## Ge<sub>2</sub>Mo<sub>3</sub>SiTi<sub>3</sub> (space group P-62m), (10-10) face, 18.1 Å thick film
optPBE-vdW results
remark: doubtful: it includes the strain energy of another functional's geometry
surface energy: 2.09 J/m²

## Au<sub>5</sub>In (space group P2/m), (110) face, 5.7 Å thick film
HSE06 results
remark: doubtful: it includes the strain energy of another functional's geometry
surface energy: 0.72 J/m²

## O<sub>4</sub>PdPtRb<sub>2</sub> (space group Amm2), (010) face, 7.3 Å thick film
GGA-PBEsol results
surface energy: 0.19 J/m²

## CuNiZr<sub>4</sub> (space group I422), (100) face, 13.1 Å thick film
MACE-MPA-0 (machine-learned potential) results
surface energy: 1.70 J/m²

## In<sub>2</sub>LaPdRh (space group P4/nmm), (100) face, 4.5 Å thick film
PET-OMAD-S (machine-learned potential) results
surface energy: 0.80 J/m²

## La2Pd6Sn (space group P-3m1), (10-11) surface, 3.9 Å film
mBEEF results
remark: doubtful: it includes the strain energy of another functional's geometry
surface energy: 0.98 J/m²

## AlMgNi<sub>2</sub> (space group Fm-3m), (110) face, 6.2 Å thick film
LDA results
remark: doubtful: it includes the strain energy of another functional's geometry
surface energy: 1.90 J/m²

## MoP<sub>2</sub> (space group Cmc2<sub>1</sub>), (100) face, 6.2 Å thick film
GGA-PBEsol results
surface energy: 2.54 J/m²

## CaNb<sub>2</sub>O<sub>6</sub> (space group C2/m), (010) face, 3.8 Å thick film
GGA-PBEsol results
surface energy: 0.74 J/m²

## Rh<sub>2</sub>W (space group Pnma), (010) face, 8.7 Å thick film
PET-OMAD-S (machine-learned potential) results
surface energy: 2.57 J/m²

## SrLa4Te5 (space group I4/mmm), (100) surface, 9.1 Å film
BEEF-vdW results
remark: doubtful: it includes the strain energy of another functional's geometry
surface energy: 0.73 J/m²

## IrMoTaTi (space group F-43m), (110) face, 8.9 Å thick film
GGA-PBEsol results
surface energy: 2.95 J/m²

## GePtZr (space group P6<sub>3</sub>mc), (11-20) face, 8.6 Å thick film
optPBE-vdW results
remark: doubtful: it includes the strain energy of another functional's geometry
surface energy: 1.79 J/m²

## AuTa<sub>5</sub> (space group Cmmm), (100) face, 3.4 Å thick film
r2SCAN+SOC results
remark: doubtful: it includes the strain energy of another functional's geometry
surface energy: 2.71 J/m²

## O<sub>6</sub>RaSb<sub>2</sub> (space group P-31m), (11-20) face, 8.0 Å thick film
PET-MAD-S 1.6+D3(BJ) (machine-learned potential) results
surface energy: 1.34 J/m²

## Sr2CaP4 (space group Fdd2), (010) surface, 8.6 Å film
GGA-PBEsol results
surface energy: 0.58 J/m²

## ScZn2 (space group P63/mmc), (10-10) surface, 4.5 Å film
PET-OMAD-S (machine-learned potential) results
surface energy: 1.38 J/m²

## Fr<sub>2</sub>S<sub>2</sub>Te (space group Cmc2<sub>1</sub>), (110) face, 12.8 Å thick film
GGA-PBEsol results
surface energy: 0.18 J/m²

## NaCl-type CeO, (001) face, 12.3 Å thick film
GGA-PBEsol results
surface energy: 1.28 J/m²

## GaHf<sub>3</sub>Sb<sub>2</sub>Zr<sub>3</sub> (space group P-62m), (10-10) face, 13.0 Å thick film
GGA-PBEsol results
surface energy: 1.85 J/m²

## AuO (space group I4<sub>1</sub>/a), (110) face, 4.8 Å thick film
MS0 results
remark: doubtful: it includes the strain energy of another functional's geometry
surface energy: 0.78 J/m²

## PtZn<sub>3</sub> (space group I4/mmm), (100) face, 9.5 Å thick film
GGA-PBEsol results
surface energy: 1.41 J/m²

## HgZn2S2Se (space group P3m1), (11-20) surface, 7.9 Å film
SCAN+rVV10 results
remark: doubtful: it includes the strain energy of another functional's geometry
surface energy: 0.43 J/m²

## Cu<sub>8</sub>Fe (space group I4/mmm), (001) face, 5.3 Å thick film
GGA-PBEsol results
remark: not the ground state
surface energy: 1.91 J/m²